| compound | space group | system | theory | computed energy gap [eV] |
|---|---|---|---|---|
| Cu5O8 | F-43m | - | PBEsol+DMFT | 0.00 |
| Al5Cr3V | Imm2 | - | LDA | 0.00 |
| Co2NiY3 | P4/mmm | (110) slab, 9.4-Å-thick slab | HSE12s | 0.00 |
| NZr2 | I41/amd | (110) slab, 7.9-Å-thick slab | HSE06 | 0.00 |